First-principles data

Within DFT-PBEsol, a neutral aluminum antisite on the yttrium site in hexagonal YRu₃AlSi (space group P6̄m2) (36-atom supercell) is found to have a mean outward relaxation of the nearest neighbours around the defect of -0.040 Å and a maximum change in position of a host atom of 0.222 Å. Within DFT-PBEsol, a neutral tellurium vacancy defect (site 2 of 3) in monoclinic ordered Sn₀.₂₅Ge₀.₇₅Te (space group Cm) (24-atom supercell) is found to have a mean outward relaxation of the nearest neighbours around the defect of -0.592 Å and a maximum change in position of a host atom of 3.152 Å. A neutral rubidium vacancy defect in cubic Rb₂MoAgCl₆ (space group Fm3̄m) (30-atom supercell) was studied in DFT-PBEsol, where its mean outward relaxation of the nearest neighbours around the defect equals 0.071 Å and its maximum change in position of a host atom equals 0.123 Å. Within r2SCAN+D3(BJ), a neutral selenium vacancy defect (site 3 of 8) in trigonal Hf₄TiS₂Se₈ (space group P3m1) (45-atom supercell) is found to have a mean outward relaxation of the nearest neighbours around the defect of 0.297 Å and a maximum change in position of a host atom of 0.319 Å. Within DFT-r2SCAN, a neutral silicon vacancy defect (site 2 of 4) in monoclinic Ti₃IrSi₄ (space group Pm) (32-atom supercell) is found to have a mean outward relaxation of the nearest neighbours around the defect of -0.005 Å and a maximum change in position of a host atom of 0.157 Å. A neutral titanium antisite on the zirconium site in orthorhombic ordered Zr₀.₅Ti₀.₅Si (space group Pmn2₁) (32-atom supercell) was studied in DFT-PBE, where its mean outward relaxation of the nearest neighbours around the defect equals -0.044 Å and its maximum change in position of a host atom equals 0.066 Å. Within DFT-r2SCAN, a neutral carbon vacancy defect in trigonal Hf₂CN (space group P3̄m1) (36-atom supercell) is found to have a mean outward relaxation of the nearest neighbours around the defect of 0.096 Å and a maximum change in position of a host atom of 0.142 Å. Within rev-vdW-DF2, a neutral selenium vacancy defect (site 1 of 5) in monoclinic ordered WSe₁.₂₅Te₀.₇₅ (space group Pm) (24-atom supercell) is found to have a mean outward relaxation of the nearest neighbours around the defect of -0.096 Å and a maximum change in position of a host atom of 0.127 Å. Within rVV10, a neutral germanium antisite on the tin site (site 2 of 2) in monoclinic MgSn₂GeO₄ (space group Pm) (32-atom supercell) is found to have a mean outward relaxation of the nearest neighbours around the defect of -0.046 Å and a maximum change in position of a host atom of 0.132 Å. Within DFT-PBEsol, a neutral Nb vacancy (site 2 of 2) in Nb4VS8 (space group P63/mmc) (26-atom cell) is found to have a mean outward relaxation of the nearest neighbours around the defect of 0.017 Å and a maximum change in position of a host atom of 0.113 Å. Within rev-vdW-DF2, a neutral manganese vacancy defect in rhombohedral MnBi₂Te₄ (space group R3̄m) (+3% biaxial strain in the (0001) plane, 28-atom supercell) is found to have a mean outward relaxation of the nearest neighbours around the defect of 0.081 Å and a maximum change in position of a host atom of 0.220 Å. A neutral Si vacancy in pyrite-type SiP2 (space group Pa-3) (24-atom cell) was studied in DFT-PBEsol, where its mean outward relaxation of the nearest neighbours around the defect equals -0.111 Å and its maximum change in position of a host atom equals 0.116 Å. A neutral As vacancy (site 1 of 5) in In3Al2As5 (space group Cm) (30-atom cell) was studied in DFT-PBE, where its mean outward relaxation of the nearest neighbours around the defect equals -0.271 Å and its maximum change in position of a host atom equals 0.518 Å. Within DFT-PBEsol, a neutral gallium antisite on the aluminum site in rhombohedral GaAlO₃ (space group R3̄) (40-atom supercell) is found to have a mean outward relaxation of the nearest neighbours around the defect of 0.054 Å and a maximum change in position of a host atom of 0.068 Å. A neutral germanium vacancy defect in monoclinic RuNiGeSi (space group P2₁) (32-atom supercell) was studied in DFT-r2SCAN, where its mean outward relaxation of the nearest neighbours around the defect equals -0.056 Å and its maximum change in position of a host atom equals 0.228 Å. Within DFT-r2SCAN, a neutral hydrogen vacancy defect in cubic LuH₂ (24-atom supercell) is found to have a mean outward relaxation of the nearest neighbours around the defect of -0.010 Å and a maximum change in position of a host atom of 0.029 Å. A neutral tin vacancy defect in orthorhombic ordered Sn₀.₁₂₅Si₀.₈₇₅ (space group Amm2) (32-atom supercell) was studied in DFT-PBEsol, where its mean outward relaxation of the nearest neighbours around the defect equals -0.383 Å and its maximum change in position of a host atom equals 0.681 Å. A neutral lithium antisite on the tantalum site in ferroelectric LiTaO₃ (space group R3c) (40-atom supercell) was studied in DFT-PBE, where its mean outward relaxation of the nearest neighbours around the defect equals 0.117 Å and its maximum change in position of a host atom equals 0.280 Å. A neutral Ni vacancy in Co2NiSi6 (space group P-3m1) (36-atom cell) was studied in DFT (LDA), where its mean outward relaxation of the nearest neighbours around the defect equals -0.069 Å and its maximum change in position of a host atom equals 0.086 Å. A neutral Sc vacancy in thortveitite (Sc2Si2O7) (space group C2/m) (33-atom cell) was studied in DFT-PBEsol, where its mean outward relaxation of the nearest neighbours around the defect equals 0.399 Å and its maximum change in position of a host atom equals 0.706 Å. Within DFT-r2SCAN, a neutral arsenic vacancy defect (5-fold site) in monoclinic TaAs₂ (space group C2/m) (36-atom supercell) is found to have a mean outward relaxation of the nearest neighbours around the defect of 0.052 Å and a maximum change in position of a host atom of 0.155 Å. A neutral nitrogen vacancy defect in hexagonal GaN (36-atom supercell) was studied in DFT-PBEsol, where its mean outward relaxation of the nearest neighbours around the defect equals -0.058 Å and its maximum change in position of a host atom equals 0.060 Å. A neutral selenium antisite on the sulfur site (site 2 of 2) in trigonal Cd₅ZnS₂Se₄ (space group P3m1) (36-atom supercell) was studied in DFT-r2SCAN, where its mean outward relaxation of the nearest neighbours around the defect equals 0.085 Å and its maximum change in position of a host atom equals 0.089 Å. A neutral Ni vacancy in 1T-NiTe2 (space group P-3m1) (27-atom cell) was studied in rev-vdW-DF2, where its mean outward relaxation of the nearest neighbours around the defect equals 0.128 Å and its maximum change in position of a host atom equals 0.131 Å. Within DFT-r2SCAN, a neutral tantalum vacancy defect (site 2 of 2) in hexagonal TaC (space group P6₃mc) (32-atom supercell) is found to have a mean outward relaxation of the nearest neighbours around the defect of 0.222 Å and a maximum change in position of a host atom of 0.610 Å. A neutral aluminum antisite on the scandium site in rhombohedral ScGaAlInO₆ (space group R3) (40-atom supercell) was studied in DFT-r2SCAN, where its mean outward relaxation of the nearest neighbours around the defect equals -0.127 Å and its maximum change in position of a host atom equals 0.180 Å. A neutral phosphorus vacancy defect in triclinic Ca₂Be₄As₃P (space group P1) (50-atom supercell) was studied in DFT-r2SCAN, where its mean outward relaxation of the nearest neighbours around the defect equals 0.125 Å and its maximum change in position of a host atom equals 0.282 Å. Within DFT-PBEsol, a neutral niobium vacancy defect in tetragonal ordered Nb₀.₅Ta₀.₅Mo (space group I4/mmm) (-3% biaxial strain in the (001) plane, 32-atom supercell) is found to have a mean outward relaxation of the nearest neighbours around the defect of -0.053 Å and a maximum change in position of a host atom of 0.058 Å. Within DFT-PBEsol, a neutral Sc vacancy (site 1 of 2) in Y2Sc3N5 (space group C2/m) (30-atom cell) is found to have a mean outward relaxation of the nearest neighbours around the defect of 0.225 Å and a maximum change in position of a host atom of 0.252 Å. Within DFT-PBEsol, a neutral indium antisite on the silver site in tetragonal AgInSe₂ (space group P4/nmm) (32-atom supercell) is found to have a mean outward relaxation of the nearest neighbours around the defect of -0.011 Å and a maximum change in position of a host atom of 0.140 Å. Within r2SCAN+D3(BJ), a neutral sulfur antisite on the tin site in trigonal ZrSnS₃Se (space group P3m1) (24-atom supercell) is found to have a mean outward relaxation of the nearest neighbours around the defect of 0.000 Å and a maximum change in position of a host atom of 0.450 Å. Within DFT-PBE, a neutral Fe vacancy in LaFe4Sb12 (space group Im-3) (34-atom cell) is found to have a mean outward relaxation of the nearest neighbours around the defect of 0.005 Å and a maximum change in position of a host atom of 0.025 Å.